Relaxed structures from a DFT study of the reaction OH* + NH3 → NH2* + H2O (surface group's replacement) on hydroxylated hexagonal La2O3(0001), with 10.0 OH per nm²

They can include metastable forms and reference structures, such as a clean host or a free molecule. Learned potentials proposed many of the starting structures, and made any amorphous part.

A slab (H15La36NO60), relaxed in r2SCAN+rVV10 with the first 45 atoms held:
112
Lattice="11.7859 0 0 -5.893 10.2069 0 0 0 27.5" pbc="T T F"
O 1.963 1.134 6
O 5.891 1.134 6
O 9.82 1.134 6
O -0.001 4.536 6
O 3.927 4.536 6
O 7.856 4.536 6
O -1.966 7.938 6
O 1.963 7.938 6
O 5.891 7.938 6
La -0.001 2.267 6.603
La 3.928 2.267 6.603
La 7.856 2.267 6.603
La -1.965 5.67 6.603
La 1.963 5.67 6.603
La 5.892 5.67 6.603
La -3.93 9.072 6.603
La -0.001 9.072 6.603
La 3.928 9.072 6.603
O 3.926 0 8.106
O 7.855 0 8.106
O 11.784 0 8.106
O 1.962 3.402 8.106
O 5.891 3.402 8.106
O 9.82 3.402 8.106
O -0.002 6.805 8.106
O 3.926 6.805 8.106
O 7.855 6.805 8.106
La 1.96 1.131 9.585
La 5.888 1.131 9.585
La 9.817 1.131 9.585
La -0.005 4.533 9.585
La 3.924 4.533 9.585
La 7.853 4.533 9.585
La -1.969 7.936 9.585
La 1.96 7.936 9.585
La 5.888 7.936 9.585
O -0.004 2.265 10.241
O 3.924 2.265 10.241
O 7.853 2.265 10.241
O -1.968 5.668 10.241
O 1.96 5.668 10.241
O 5.889 5.668 10.241
O -3.933 9.07 10.241
O -0.004 9.07 10.241
O 3.924 9.07 10.241
O 5.878 1.044 12.012
O 1.893 1.162 12.039
O 9.891 1.179 12.048
O 5.881 7.944 11.959
O 3.972 4.567 12.11
O 7.776 4.567 12.078
O -1.908 7.876 12.116
O 1.947 7.906 12.136
O -0.005 4.564 12.26
La 3.907 2.214 12.675
La 7.85 2.219 12.687
La 5.89 5.792 12.739
La -3.956 9.069 12.74
La 0 9.069 12.664
La 3.991 9.113 12.747
La 0 2.255 12.793
La -2.078 5.634 12.757
La 2.041 5.641 12.751
O 5.842 2.756 14.221
O 2.47 3.174 14.32
O 9.168 3.256 14.346
O -4.049 7.117 14.255
O 4.052 7.305 14.325
O 6.083 9.875 14.266
O 3.636 0.108 14.415
O 8.142 0.239 14.405
H 5.873 3.64 14.671
O 0.046 8.655 15.004
O 1.745 5.795 15.145
O -1.667 5.857 15.134
O 5.829 5.176 15.218
O -0.117 2.366 15.338
La 1.895 1.257 15.668
La 5.897 0.763 15.766
La 8.046 4.722 15.826
La 5.924 7.812 15.765
La 9.616 1.427 15.871
La 3.68 4.552 15.863
La -2.003 8.005 15.925
La 2.129 7.993 15.875
La -0.004 4.623 16.16
O 4.124 2.202 16.714
O 7.39 2.495 16.745
O 4.356 9.447 16.779
O -4.065 9.403 16.929
O 3.896 6.598 17.222
O 7.837 6.62 17.245
O 0.02 6.869 17.309
O -1.901 3.62 17.396
O 1.854 3.552 17.414
O 1.685 9.896 17.399
H 3.915 2.283 17.649
H 3.865 9.375 17.606
O -1.131 9.669 17.606
H 7.487 2.228 17.665
H -4.04 9.025 17.815
H 4.014 0.014 17.856
H 0.961 9.774 18.029
H -3.685 6.906 18.134
H 0.077 7.343 18.143
H 3.937 6.693 18.177
H 9.579 3.637 18.306
H 1.859 3.494 18.372
H -1.791 8.417 19.03
H -1.809 6.846 19.48
N -2.366 7.694 19.478
H -2.508 7.963 20.444

A slab (H15La36NO60), relaxed in r2SCAN+rVV10 with the first 45 atoms held:
112
Lattice="11.7859 0 0 -5.893 10.2069 0 0 0 27.5" pbc="T T F"
O 1.963 1.134 6
O 5.892 1.134 6
O 9.82 1.134 6
O -0.001 4.536 6
O 3.927 4.536 6
O 7.856 4.536 6
O -1.966 7.938 6
O 1.963 7.938 6
O 5.892 7.938 6
La -0.001 2.267 6.603
La 3.928 2.267 6.603
La 7.856 2.267 6.603
La -1.965 5.67 6.603
La 1.963 5.67 6.603
La 5.892 5.67 6.603
La -3.93 9.072 6.603
La -0.001 9.072 6.603
La 3.928 9.072 6.603
O 3.926 0 8.106
O 7.855 0 8.106
O 11.784 0 8.106
O 1.962 3.402 8.106
O 5.891 3.402 8.106
O 9.82 3.402 8.106
O -0.002 6.805 8.106
O 3.926 6.805 8.106
O 7.855 6.805 8.106
La 1.96 1.131 9.585
La 5.888 1.131 9.585
La 9.817 1.131 9.585
La -0.005 4.533 9.585
La 3.924 4.533 9.585
La 7.853 4.533 9.585
La -1.969 7.936 9.585
La 1.96 7.936 9.585
La 5.888 7.936 9.585
O -0.004 2.265 10.241
O 3.924 2.265 10.241
O 7.853 2.265 10.241
O -1.968 5.668 10.241
O 1.96 5.668 10.241
O 5.889 5.668 10.241
O -3.933 9.07 10.241
O -0.004 9.07 10.241
O 3.924 9.07 10.241
O 5.881 1.051 12.012
O 1.89 1.163 12.039
O 9.889 1.175 12.047
O 5.885 7.933 11.961
O 3.973 4.568 12.106
O 7.78 4.57 12.08
O -1.915 7.882 12.12
O 1.941 7.91 12.133
O 0.001 4.557 12.252
La 3.906 2.213 12.678
La 7.857 2.221 12.692
La -2.061 5.627 12.745
La 2.042 5.647 12.749
La 5.885 5.779 12.732
La -3.964 9.079 12.739
La -0.003 9.075 12.657
La -0.004 2.246 12.806
La 3.991 9.11 12.751
O 5.85 2.78 14.212
O 6.021 9.866 14.228
O 2.485 3.179 14.331
O 9.202 3.267 14.325
O -4.035 7.149 14.3
O 4.055 7.263 14.308
O 3.631 0.141 14.408
O 8.145 0.26 14.441
H 5.886 3.649 14.686
O 0.038 8.688 14.992
O 1.737 5.814 15.132
O -1.652 5.867 15.108
O 5.855 5.195 15.245
O -0.082 2.351 15.364
La 1.944 1.287 15.713
La 5.904 7.817 15.72
La 5.897 0.787 15.774
La 3.685 4.593 15.847
La 8.082 4.737 15.812
La 9.649 1.445 15.884
La -2.004 8.024 15.893
La 2.09 8.004 15.901
La 0.002 4.641 16.168
O 4.167 2.275 16.711
O 7.423 2.495 16.717
O 4.276 9.402 16.74
O -4.139 9.412 16.91
O 3.887 6.614 17.258
O -3.859 6.713 17.309
O 0.071 6.896 17.265
O 1.853 3.57 17.409
O -1.945 3.784 17.366
O -1.209 9.677 17.55
O 1.518 9.804 17.497
H 4.01 9.116 17.619
H 4.037 2.248 17.663
H 7.573 2.329 17.653
H -4.078 8.799 17.652
H 0.691 9.618 17.972
H -1.979 10.064 17.974
H 9.69 3.239 18.146
H -0.031 7.309 18.126
H -3.728 6.484 18.234
H 3.847 6.608 18.218
H 1.95 3.527 18.363
H 8.606 0.473 18.549
N 9.33 1.145 18.872
H 10.173 0.625 19.086
H 9.008 1.543 19.748

A slab (H13La36NO59), relaxed in r2SCAN+rVV10 with the first 45 atoms held:
109
Lattice="11.7859 0 0 -5.893 10.2069 0 0 0 27.5" pbc="T T F"
O 1.963 1.134 6
O 5.892 1.134 6
O 9.82 1.134 6
O -0.001 4.536 6
O 3.927 4.536 6
O 7.856 4.536 6
O -1.966 7.938 6
O 1.963 7.938 6
O 5.892 7.938 6
La -0.001 2.267 6.603
La 3.928 2.267 6.603
La 7.856 2.267 6.603
La -1.965 5.67 6.603
La 1.963 5.67 6.603
La 5.892 5.67 6.603
La -3.93 9.072 6.603
La -0.001 9.072 6.603
La 3.928 9.072 6.603
O 3.926 0 8.106
O 7.855 0 8.106
O 11.784 0 8.106
O 1.962 3.402 8.106
O 5.891 3.402 8.106
O 9.82 3.402 8.106
O -0.002 6.805 8.106
O 3.926 6.805 8.106
O 7.855 6.805 8.106
La 1.96 1.131 9.585
La 5.888 1.131 9.585
La 9.817 1.131 9.585
La -0.005 4.533 9.585
La 3.924 4.533 9.585
La 7.853 4.533 9.585
La -1.969 7.936 9.585
La 1.96 7.936 9.585
La 5.888 7.936 9.585
O -0.004 2.265 10.241
O 3.924 2.265 10.241
O 7.853 2.265 10.241
O -1.968 5.668 10.241
O 1.96 5.668 10.241
O 5.889 5.668 10.241
O -3.933 9.07 10.241
O -0.004 9.07 10.241
O 3.924 9.07 10.241
O 5.878 1.048 12.016
O 1.898 1.158 12.04
O 9.887 1.181 12.038
O 5.882 7.928 11.959
O 3.972 4.568 12.102
O 7.78 4.575 12.078
O -1.909 7.883 12.118
O 1.936 7.909 12.129
O -0.002 4.56 12.275
La 3.906 2.218 12.677
La 7.854 2.224 12.685
La -2.066 5.638 12.748
La 5.887 5.779 12.732
La -3.964 9.071 12.742
La 0.001 9.074 12.669
La 3.99 9.116 12.746
La -0.002 2.238 12.798
La 2.044 5.648 12.75
O 5.849 2.792 14.2
O 6.036 9.855 14.211
O 2.471 3.187 14.325
O 9.187 3.275 14.343
O -4.045 7.126 14.294
O 4.023 7.304 14.326
O 3.643 0.123 14.425
O 8.138 0.258 14.387
H 5.867 3.661 14.678
O 0.051 8.671 15.028
O 1.738 5.812 15.136
O -1.662 5.884 15.119
O 5.826 5.201 15.237
O -0.114 2.324 15.328
La 1.922 1.287 15.702
La 5.897 7.822 15.736
La 5.894 0.791 15.758
La 8.058 4.748 15.799
La 9.595 1.421 15.876
La 3.671 4.575 15.875
La -2.009 8.033 15.927
La 2.114 7.995 15.898
La -0.011 4.6 16.097
O 4.132 2.256 16.688
O 7.359 2.555 16.726
O -4.124 9.378 16.842
O 4.385 9.453 16.776
O 3.88 6.607 17.248
O 7.935 6.656 17.319
O 0.068 6.872 17.295
O -1.917 3.638 17.371
O 1.793 3.558 17.385
O 1.803 10 17.362
H 4.159 2.084 17.635
H 3.857 9.411 17.582
H 7.496 2.323 17.65
H -4.059 8.981 17.714
N -1.144 9.775 17.727
H 1.16 10.03 18.079
H 3.904 6.731 18.2
H 1.988 3.418 18.314
H 9.662 3.65 18.309
H 7.968 6.583 18.276
H 0.084 6.939 18.254
H -0.649 9.124 18.334
H -1.907 10.139 18.293

A slab (H13La36NO59), relaxed in r2SCAN+rVV10 with the first 45 atoms held:
109
Lattice="11.7859 0 0 -5.893 10.2069 0 0 0 27.5" pbc="T T F"
O 1.963 1.134 6
O 5.892 1.134 6
O 9.82 1.134 6
O -0.001 4.536 6
O 3.927 4.536 6
O 7.856 4.536 6
O -1.966 7.938 6
O 1.963 7.938 6
O 5.892 7.938 6
La -0.001 2.267 6.603
La 3.928 2.267 6.603
La 7.856 2.267 6.603
La -1.965 5.67 6.603
La 1.963 5.67 6.603
La 5.892 5.67 6.603
La -3.93 9.072 6.603
La -0.001 9.072 6.603
La 3.928 9.072 6.603
O 3.926 0 8.106
O 7.855 0 8.106
O 11.784 0 8.106
O 1.962 3.402 8.106
O 5.891 3.402 8.106
O 9.82 3.402 8.106
O -0.002 6.805 8.106
O 3.926 6.805 8.106
O 7.855 6.805 8.106
La 1.96 1.131 9.585
La 5.888 1.131 9.585
La 9.817 1.131 9.585
La -0.005 4.533 9.585
La 3.924 4.533 9.585
La 7.853 4.533 9.585
La -1.969 7.936 9.585
La 1.96 7.936 9.585
La 5.888 7.936 9.585
O -0.004 2.265 10.241
O 3.924 2.265 10.241
O 7.853 2.265 10.241
O -1.968 5.668 10.241
O 1.96 5.668 10.241
O 5.889 5.668 10.241
O -3.933 9.07 10.241
O -0.004 9.07 10.241
O 3.924 9.07 10.241
O 5.9 1.025 12.019
O 1.879 1.18 12.026
O 5.893 7.946 11.974
O 9.885 1.186 12.059
O 3.961 4.575 12.078
O 7.821 4.573 12.095
O -1.914 7.878 12.112
O 1.903 7.876 12.138
O -0.011 4.577 12.298
La 3.918 2.2 12.662
La 7.847 2.212 12.669
La 5.875 5.777 12.69
La -3.953 9.097 12.745
La -0.011 9.064 12.695
La 3.96 9.089 12.736
La 0.009 2.245 12.777
La 2.064 5.643 12.807
La -2.069 5.669 12.81
O 5.855 2.815 14.156
O 3.962 7.193 14.235
O 5.917 9.97 14.249
O 8.098 0.102 14.344
O 3.646 0.178 14.27
O 2.701 3.124 14.429
O -3.91 7.306 14.358
O 8.941 3.07 14.542
H 5.919 3.725 14.549
O 5.946 5.252 15.067
O -0.02 8.673 15.128
O -1.745 5.682 15.224
O -0.004 2.47 15.291
O 1.704 5.737 15.271
La 5.94 0.851 15.637
La 1.975 1.219 15.68
La 9.814 1.227 15.737
La 5.888 7.739 15.749
La 3.841 4.55 15.905
La 2.1 7.93 15.875
La 7.97 4.545 15.994
La -2.087 7.939 15.998
La -0.023 4.592 16.331
O 4.186 9.246 16.734
O 5.779 3.117 16.925
O -4.386 9.349 16.861
O 4.123 0.214 17.093
O 4.175 6.465 17.217
O 2.147 3.24 17.296
O 7.837 6.604 17.284
N 7.732 0.841 17.359
O 9.739 3.323 17.353
O -0.419 6.787 17.44
H 3.824 9.012 17.604
H -4.169 9.197 17.784
H 5.706 2.894 17.859
H 3.651 6.893 17.918
H 2.026 10.205 17.905
H 4.244 0.316 18.042
H 7.526 1.562 18.046
H 0.245 7.217 18
H 2.311 3.125 18.236
H 7.737 6.642 18.238
O 2.132 8.015 18.245
H 9.578 3.074 18.267
H 1.951 8.182 19.171
